Calculated properties

cleavage of the Si–O bond in the Al silicate model cluster Si(OH)3-OAl(OH)2(H2O) by aqueous HF in the presence of H3O⁺, associative route in 1 M pre-associated etchant with 3 extra explicit solvent waters | ωB97M-V/C-PCM//B3LYP-D4 (remark: this method missed its lab check; includes the metal's uptake of water; the metal may hold too few waters; forms with a further bridge, which can be much lower, were left out) | relative free energy of the product complex (PC) at 25 °C, with the sum of the isolated reactants set to zero -61.8 kJ mol⁻¹
ZrO2 in the tetragonal P42/nmc phase with 6.25% calcium and 12.5% niobium substitution on the cation sublattice, fully relaxed, single Zr26Nb4Ca2O64 SQS | r2SCAN+rVV10 | average Bader charge of Nb 2.86 e | average Bader charge of Zr 2.69 e | average Bader charge of Ca 1.59 e | average Bader charge of O -1.32 e
a shorted capacitor of polar (Pca21) ZrO2 (111) between Ru(0001) electrodes, 6 cation planes thick, hcp Ru strained to fit the film, abrupt single-domain model, polarization counted from cubic fluorite, with 1/2 H added for each outermost cation at its top interface, polarized toward the top interface | HSE06 band edges on the r2SCAN+rVV10 line-up (remark: this method missed its lab check) | EC − EF at the interface that the polarisation points away from 2.04 eV | n-type Schottky barrier with polarisation pointing towards the interface 2.14 eV | hole barrier height for polarization directed away from the interface 3.50 eV | hole injection barrier at the electrode to which the polarization points 3.40 eV
a-In–Ga–Zn–O with cation ratio In:Ga:Zn = 2:3:1, Zn atom (bonded to 4 O at 1.90 to 2.15 Å), defect-free, melt-quenched sample 8 | HSE06 on r2SCAN geometries (remark: such values missed their lab check; a learned potential made the glass) | ⁶⁷Zn quadrupolar coupling constant C_Q 31.7 MHz
Ni(CH3N(CH3)CH2CHN(CH3)CH3)/NiAl(100) (Al-terminated) | rev-vdW-DF2 | nickel–nitrogen bond length in the adsorbate 2.02 angstrom
ordered Hf0.5Zr0.5O2 (space group Pc), tantalum–vacancy complex (Ta_Hf–V_Zr), ferroelectric orthorhombic phase with alternating (001) planes of Hf and Zr, q = -3 | DFT (r2SCAN) (remark: such values missed their lab check) | initial-state O 1s core-level shift ΔEB with respect to the perfect crystal for the atom at 3.0 Å from the defect centre -0.98 eV | initial-state O 1s core-level shift ΔEB with respect to the perfect crystal for the atom at 3.1 Å from the defect centre -0.94 eV | initial-state O 1s core-level shift ΔEB with respect to the perfect crystal for the atom at 3.2 Å from the defect centre -0.10 eV | initial-state O 1s core-level shift ΔEB with respect to the perfect crystal for the atom at 3.6 Å from the defect centre -0.10 eV | initial-state O 1s core-level binding-energy shift relative to the perfect crystal (single atom 4.0 Å from the defect center, lower value of the 2 inequivalent sites at that distance) -0.93 eV | initial-state ΔEB(O 1s) w.r.t. perfect crystal (one atom at r = 4.0 Å from defect center, higher-valued of 2 site types at this r) -0.24 eV
W2C (space group P-31m), Be on C's site, the lowest of the inequivalent sites, rich limits set by the pure elements or spontaneous vacancies, ignoring other compounds | optB86b-vdW on r2SCAN geometries (remark: not checked against measurements) | heat of solution of bulk beryllium at the W-rich limit 1.49 eV | heat of solution of bulk beryllium at the C-rich limit 1.65 eV
Cu (space group Fm-3m), randomly placed W atoms on Cu sites, 2.9 per 100 lattice sites, atoms at rest, averaged over directions | LDA + Kubo-Greenwood on PBEsol geometries (remark: over 15% unsure, as the sampled cells differ) | ρ_res 41.6 μΩ cm | residual resistivity per unit defect concentration 14 μΩ cm per % of sites
hexagonal gallium mononitride, manganese–scandium complex (Mn_Ga–Sc_Ga), charge -1, spin 5/2, about Cs symmetry, nucleus: Ga with 4 N at 1.91 to 1.96 Å, 3.21 Å from the atom with the most spin, mean of 4 alike | hybrid DFT (HSE06) | ⁶⁹Ga quadrupole coupling constant -11.3 MHz | ηQ 0.27 | spin density integrated over the atom's Voronoi cell 0.009 electrons | Ns↑ − Ns↓ in the atom's PAW sphere 0.002 electrons | atomic p spin population ρp (PAW sphere) 0.003 electrons | integrated d spin density inside the atomic PAW sphere 0.003 electrons
non-polar orthorhombic (Pbcn) HfO2 with Sc on 12.5% of the cation sites and W on 6.25% of the cation sites, stress-free, one quasi-random Hf26Sc4W2O64 cell | DFT-LDA (remark: not checked against measurements) | computed electronic band gap (counting any defect levels) 2.86 eV
gaseous MnEt(CO)4, name: tetracarbonyl(ethyl)manganese | ωB97M-V//ωB97X-D3(BJ) | change in cation energy upon geometry optimization from the neutral structure -0.47 eV
α-cristobalite SiO2(101) with 4.9 Q³ silanols/nm², surface O atom (bonded to Si, and to W of the adsorbate; 0.3 Å below the adsorbate-free surface's top heavy atom) beside the adsorbed product of the step O-WCl4* + NH3 → O-WCl3(NH2)* + HCl (earlier: WCl5 binds at O-H and loses Cl as HCl), surface coverage 0.61 nm⁻² | PBEsol ΔSCF on r2SCAN+rVV10 geometries (remark: its lab check passed, but had no case like this; the product may have lower forms) | O 1s binding energy (referenced to the vacuum level of the adsorbate-free surface, calibrated to one measured line) 537.33 eV | binding energy offset of the oxygen 1s photoemission peak from the substrate's own peak -0.61 eV